Computed values

* 1T-palladium diselenide, uniaxially strained by +2% along [1-100]: DFT-LDA reflectance at 589 nm 69.78 %, refractive index at 589 nm 2.615, extinction coefficient at 589 nm 4.641, refractive index at 193 nm 1.781, extinction coefficient at 193 nm 1.101
* rhombohedral Fe3Pb2 [R-3m]: DFT (PBEsol) volume 17 Å³/atom
* monoclinic YAgS2 [C2/m]: r2SCAN meta-GGA transverse speed of sound in a polycrystal 2.053 km/s, elastic Debye temperature 240.0 K
* Mg3Hg3Se5Te [P3m1]: r2SCAN meta-GGA energy of formation -0.8 eV/atom